compound & space group & theory & result \\
\hline
LaMgCuP$_{2}$ & P3m1 & r²SCAN & one-dimensional r.m.s. amplitude of vibration of lanthanum atoms at 0 K 0.035 angstrom; one-dimensional r.m.s. amplitude of vibration of magnesium atoms at 0 K 0.056 angstrom; one-dimensional r.m.s. amplitude of vibration of copper atoms at 0 K 0.054 angstrom; one-dimensional r.m.s. amplitude of vibration of phosphorus atoms at 0 K 0.050 angstrom \\
Ta2VO6 & C2/m & r2SCAN+U & one-dimensional r.m.s. amplitude of vibration of tantalum atoms at 0 K 0.027 angstrom; one-dimensional r.m.s. amplitude of vibration of vanadium atoms at 0 K 0.044 angstrom; one-dimensional r.m.s. amplitude of vibration of oxygen atoms at 0 K 0.057 angstrom \\
Al$_{2}$SnO$_{4}$ & Ama2 & r²SCAN & one-dimensional r.m.s. amplitude of vibration of aluminum atoms at 0 K 0.045 angstrom; one-dimensional r.m.s. amplitude of vibration of tin atoms at 0 K 0.039 angstrom; one-dimensional r.m.s. amplitude of vibration of oxygen atoms at 0 K 0.059 angstrom \\
Ag$_{2}$CdGeS$_{4}$ & Pna2$_{1}$ & r²SCAN & one-dimensional r.m.s. amplitude of vibration of silver atoms at 0 K 0.057 angstrom; one-dimensional r.m.s. amplitude of vibration of cadmium atoms at 0 K 0.048 angstrom; one-dimensional r.m.s. amplitude of vibration of germanium atoms at 0 K 0.042 angstrom; one-dimensional r.m.s. amplitude of vibration of sulfur atoms at 0 K 0.055 angstrom \\
Si & Ia-3 & r²SCAN & one-dimensional r.m.s. amplitude of vibration of silicon atoms at 0 K 0.050 angstrom \\
Zn$_{2}$PdF$_{6}$ & P$\bar{3}$1m & r²SCAN & one-dimensional r.m.s. amplitude of vibration of zinc atoms at 0 K 0.043 angstrom; one-dimensional r.m.s. amplitude of vibration of palladium atoms at 0 K 0.036 angstrom; one-dimensional r.m.s. amplitude of vibration of fluorine atoms at 0 K 0.063 angstrom \\
Mg3Nb2O8 & C2/m & r²SCAN & one-dimensional r.m.s. amplitude of vibration of magnesium atoms at 0 K 0.050 angstrom; one-dimensional r.m.s. amplitude of vibration of niobium atoms at 0 K 0.033 angstrom; one-dimensional r.m.s. amplitude of vibration of oxygen atoms at 0 K 0.056 angstrom \\
MgMnTiS4 & Imma & r²SCAN & one-dimensional r.m.s. amplitude of vibration of magnesium atoms at 0 K 0.059 angstrom; one-dimensional r.m.s. amplitude of vibration of manganese atoms at 0 K 0.052 angstrom; one-dimensional r.m.s. amplitude of vibration of titanium atoms at 0 K 0.053 angstrom; one-dimensional r.m.s. amplitude of vibration of sulfur atoms at 0 K 0.053 angstrom \\
wurtzite gallium(III) nitride & - & r²SCAN & one-dimensional r.m.s. amplitude of vibration of gallium atoms at 0 K 0.035 angstrom; one-dimensional r.m.s. amplitude of vibration of nitrogen atoms at 0 K 0.048 angstrom \\
AuTaS$_{2}$ & P$\bar{6}$m2 & r²SCAN & one-dimensional r.m.s. amplitude of vibration of gold atoms at 0 K 0.039 angstrom; one-dimensional r.m.s. amplitude of vibration of tantalum atoms at 0 K 0.027 angstrom; one-dimensional r.m.s. amplitude of vibration of sulfur atoms at 0 K 0.042 angstrom \\
thortveitite-type indium pyrosilicate & - & r²SCAN & one-dimensional r.m.s. amplitude of vibration of indium atoms at 0 K 0.033 angstrom; one-dimensional r.m.s. amplitude of vibration of silicon atoms at 0 K 0.039 angstrom; one-dimensional r.m.s. amplitude of vibration of oxygen atoms at 0 K 0.056 angstrom \\
Na$_{3}$Sn$_{2}$ClF$_{6}$ & R$\bar{3}$c & r²SCAN & one-dimensional r.m.s. amplitude of vibration of sodium atoms at 0 K 0.068 angstrom; one-dimensional r.m.s. amplitude of vibration of tin atoms at 0 K 0.045 angstrom; one-dimensional r.m.s. amplitude of vibration of chlorine atoms at 0 K 0.076 angstrom; one-dimensional r.m.s. amplitude of vibration of fluorine atoms at 0 K 0.070 angstrom \\
La$_{2}$Cu$_{2}$O$_{5}$ & C2/m & r²SCAN & one-dimensional r.m.s. amplitude of vibration of lanthanum atoms at 0 K 0.033 angstrom; one-dimensional r.m.s. amplitude of vibration of copper atoms at 0 K 0.040 angstrom; one-dimensional r.m.s. amplitude of vibration of oxygen atoms at 0 K 0.059 angstrom \\
copper indium disulfide & Pna2$_{1}$ & r²SCAN & one-dimensional r.m.s. amplitude of vibration of copper atoms at 0 K 0.054 angstrom; one-dimensional r.m.s. amplitude of vibration of indium atoms at 0 K 0.041 angstrom; one-dimensional r.m.s. amplitude of vibration of sulfur atoms at 0 K 0.051 angstrom \\
MgZnS$_{2}$ & P3m1 & r²SCAN & one-dimensional r.m.s. amplitude of vibration of magnesium atoms at 0 K 0.059 angstrom; one-dimensional r.m.s. amplitude of vibration of zinc atoms at 0 K 0.049 angstrom; one-dimensional r.m.s. amplitude of vibration of sulfur atoms at 0 K 0.052 angstrom \\
SrAl2H2 & P-3m1 & r²SCAN & one-dimensional r.m.s. amplitude of vibration of strontium atoms at 0 K 0.046 angstrom; one-dimensional r.m.s. amplitude of vibration of aluminum atoms at 0 K 0.055 angstrom; one-dimensional r.m.s. amplitude of vibration of hydrogen atoms at 0 K 0.148 angstrom \\
ZnMnSn$_{2}$O$_{6}$ & R3 & r2SCAN+U & one-dimensional r.m.s. amplitude of vibration of zinc atoms at 0 K 0.044 angstrom; one-dimensional r.m.s. amplitude of vibration of manganese atoms at 0 K 0.043 angstrom; one-dimensional r.m.s. amplitude of vibration of tin atoms at 0 K 0.031 angstrom; one-dimensional r.m.s. amplitude of vibration of oxygen atoms at 0 K 0.054 angstrom \\
Ba$_{3}$Ge$_{2}$N$_{2}$ & P2$_{1}$/m & r2SCAN+rVV10 & one-dimensional r.m.s. amplitude of vibration of barium atoms at 0 K 0.039 angstrom; one-dimensional r.m.s. amplitude of vibration of germanium atoms at 0 K 0.045 angstrom; one-dimensional r.m.s. amplitude of vibration of nitrogen atoms at 0 K 0.066 angstrom \\
alpha-thorium dicarbide & C2/c & r²SCAN & one-dimensional r.m.s. amplitude of vibration of thorium atoms at 0 K 0.029 angstrom; one-dimensional r.m.s. amplitude of vibration of carbon atoms at 0 K 0.059 angstrom \\
Al$_{2}$BiSb & I$\bar{4}$2d & r2SCAN+rVV10 & one-dimensional r.m.s. amplitude of vibration of aluminum atoms at 0 K 0.055 angstrom; one-dimensional r.m.s. amplitude of vibration of bismuth atoms at 0 K 0.036 angstrom; one-dimensional r.m.s. amplitude of vibration of antimony atoms at 0 K 0.040 angstrom \\
Na2BSO4F3 & P-1 & r²SCAN & one-dimensional r.m.s. amplitude of vibration of sodium atoms at 0 K 0.071 angstrom; one-dimensional r.m.s. amplitude of vibration of boron atoms at 0 K 0.058 angstrom; one-dimensional r.m.s. amplitude of vibration of sulfur atoms at 0 K 0.046 angstrom; one-dimensional r.m.s. amplitude of vibration of oxygen atoms at 0 K 0.065 angstrom; one-dimensional r.m.s. amplitude of vibration of fluorine atoms at 0 K 0.069 angstrom \\
ZnAlON & Pca21 & r²SCAN & one-dimensional r.m.s. amplitude of vibration of zinc atoms at 0 K 0.045 angstrom; one-dimensional r.m.s. amplitude of vibration of aluminum atoms at 0 K 0.043 angstrom; one-dimensional r.m.s. amplitude of vibration of oxygen atoms at 0 K 0.053 angstrom; one-dimensional r.m.s. amplitude of vibration of nitrogen atoms at 0 K 0.054 angstrom \\
Mn3SnO8 & P63mc & r2SCAN+U & one-dimensional r.m.s. amplitude of vibration of manganese atoms at 0 K 0.034 angstrom; one-dimensional r.m.s. amplitude of vibration of tin atoms at 0 K 0.030 angstrom; one-dimensional r.m.s. amplitude of vibration of oxygen atoms at 0 K 0.051 angstrom \\
Sr$_{6}$Te$_{5}$Se & C2/m & r2SCAN+rVV10 & one-dimensional r.m.s. amplitude of vibration of strontium atoms at 0 K 0.045 angstrom; one-dimensional r.m.s. amplitude of vibration of tellurium atoms at 0 K 0.041 angstrom; one-dimensional r.m.s. amplitude of vibration of selenium atoms at 0 K 0.046 angstrom \\